{"compound": "NbSnS4", "space_group": "P-3m1", "system": "Ga substituting for Sn, 1 in 4", "method": "PBE+D3(BJ)", "DOS within ~0.4 eV of E_F [states/eV per atom]": 0.436}
{"compound": "WGeSi", "space_group": "I4mm, #107", "method": "WC", "DOS within ~0.4 eV of E_F [states/eV per atom]": 0.195}